Task: estimate the DFT (r2SCAN) result for the CaO₅Ti₂(021) surface [Cmcm, no. 63].
Answer: ionization potential 5.92 eV

Q: What does DFT (r2SCAN) give for the BeTe₃Zn₂(100) surface [Cmc2₁, no. 36]?
A: The ionization potential is 5.45 eV.

Task: estimate the r2SCAN+rVV10 result for the O₁₅SbV₅(001) surface [P4/n, no. 85].
Answer: ionization potential 8.41 eV

Task: estimate the DFT (r2SCAN) result for the As₂Fe₂Mg(001) surface [P4̄m2, no. 115].
Answer: ionization potential 3.64 eV

Task: estimate the DFT (r2SCAN) result for the (001) surface of Sn3GeO8 [Immm].
Answer: ionization potential 7.75 eV

Q: What does DFT (r2SCAN) give for the La₂O₆SnZn(112) surface [P2₁/c, no. 14]?
A: The ionization potential is 6.05 eV.

Task: estimate the DFT (r2SCAN) result for the Be₃CdTe₄(102) surface [I4̄2m, no. 121].
Answer: ionization potential 5.56 eV

Q: What does r2SCAN+U give for the GaMo₃NaO₈(101̄0) surface [P6₃mc, no. 186]?
A: The ionization potential is 4.94 eV.